{"formula": "LaCu₂BiO₂S₂", "sg": "P4mm, no. 99", "xc": "LDA", "lowest optical phonon frequency at Γ (imaginary shown as negative) [cm⁻¹]": 57.89}
{"formula": "ScMn₂Si₂", "sg": "I4/mmm, no. 139", "case": "in the DyMn₂Si₂ lattice", "xc": "HSE06", "average DOS within approximately ±0.2 eV of the Fermi level [states/eV per atom]": 0.261, "spin polarization near E_F [%]": -26.17, "maximum local spin moment [μB]": 3.989}
{"formula": "K₂LiF₃", "sg": "C2/c, no. 15", "xc": "LDA", "remark": "doubtful: it includes the strain energy of another functional's geometry", "formation enthalpy [eV per atom]": -2.86}
{"formula": "Ta₃Te", "sg": "Pm3̄n, no. 223", "xc": "r2SCAN-L", "formation enthalpy [eV per atom]": 0.12}
{"formula": "ordered PdIn₀.₅Ga₀.₅", "sg": "Cmmm, no. 65", "xc": "SevenNet-0 (machine-learned potential)", "highest Gamma-point phonon wavenumber of the calculated cell [cm⁻¹]": 169.3}
{"formula": "ordered Ga₁.₅Al₀.₅NAs", "sg": "P3m1, no. 156", "xc": "r2SCAN+rVV10", "calculated band gap [eV]": 0.00}
{"formula": "ZnTeO₄", "sg": "P2/c, no. 13", "xc": "HSE06", "shortest O–neighbor distance in the first coordination shell [angstrom]": 1.843, "maximum distance from O to its first-shell neighbors [angstrom]": 2.206}
{"formula": "La2AgZn3", "sg": "Cm", "xc": "AM05", "remark": "doubtful: it includes the strain energy of another functional's geometry", "formation enthalpy [eV per atom]": -0.27}
{"formula": "InGe2Te3", "sg": "P-3m1", "xc": "HSE06", "calculated band gap [eV]": 0.00}
{"formula": "Ru₃Ni₂Al₅", "sg": "P2/m, no. 10", "xc": "MACE-MPA-0 (machine-learned potential)", "mean atomic volume [A^3/atom]": 13.0}
{"formula": "Ba4PBiO", "sg": "I4mm", "xc": "r²SCAN", "lowest optical phonon frequency at Γ (imaginary shown as negative) [cm⁻¹]": 30.89}
{"formula": "La₂Ag₃Ga", "sg": "Cm, no. 8", "xc": "PBEsol", "average DOS within approximately ±0.2 eV of the Fermi level [states/eV per atom]": 0.712, "polycrystalline shear modulus in the Voigt-Reuss-Hill approximation [GPa]": 20.73, "Young's modulus (Voigt–Reuss–Hill average) [GPa]": 56.60, "free-carrier plasma energy averaged over all directions [eV]": 2.929, "ρ_0λ averaged over transport directions [10⁻¹⁶ Ω m²]": 21.88, "polycrystalline Poisson's ratio ν (Hill average)": 0.365}
{"formula": "TaRhAu₂", "sg": "P4/mmm, no. 123", "xc": "r²SCAN", "basal-plane resistivity scaling figure of merit (ρ_0λ) [10⁻¹⁶ Ω m²]": 9.801, "out-of-plane (c-axis) ρλ product [10⁻¹⁶ Ω m²]": 8.204}
{"formula": "NbMoRu", "sg": "P4/nmm, no. 129", "xc": "PBEsol", "formation enthalpy [eV per atom]": -0.07}
{"formula": "TiCu₂Al", "sg": "P4/mmm, no. 123", "xc": "vdW-DF3-opt1", "average DOS within approximately ±0.2 eV of the Fermi level [states/eV per atom]": 0.836, "⟨v_F⟩ [10⁵ m/s]": 3.225}
{"formula": "Ba3SrHf2Se4S4", "sg": "P1", "xc": "PBEsol", "ε_s": 10.8}